Simulation summary

rhombohedral perovskite KNbO3, -4.5% (11-20) biaxial strain by r2SCAN+D3(BJ) => mean electron effective mass 0.46 electron masses
CaInAsS (R3m) by HSE06 => mean electron effective mass 0.09 electron masses